Simulation summary

DFT-PBEsol predicts that the (010) surface of Zn5S3SeTe (Imm2) (5.9 Å film) has a surface energy of 0.46 J/m².
DFT-PBEsol predicts that an IrCuAl2(10-10) slab (P63mc) (film thickness 10.8 Å) has a work function of 4.25 eV.
PET-MAD-S 1.6 (machine-learned potential) gives the point defect H_{i} (q = 0) in β1-PdZn (32-atom supercell, Zn-rich conditions) a formation energy of 0.83 eV.
DFT-PBE predicts that indium metal (In) (Cmce) has a density of states within about 0.2 eV of the Fermi level of 0.243 states/eV per atom and a mean Fermi velocity of 7.520 10⁵ m/s.